DFT results

[HSE06-D3//r2SCAN+rVV10] H2S on clean InAs(110), coverage 0.64 per nm², intact (remark: the same calculation in r2SCAN+rVV10 missed its lab check): adsorption energy (negative if bound) = -0.88 eV
[r2SCAN+rVV10] SiH2I2 adsorbate on a distorted, bare cubic TaN(100) slab, coverage 0.65 per nm², intact (remark: this method missed its lab check; the thin slab distorts; the surface is metastable, as it has a lower form; at best metastable, as a reacted form is lower in r2SCAN+rVV10): adsorption energy (negative if bound) = -2.71 eV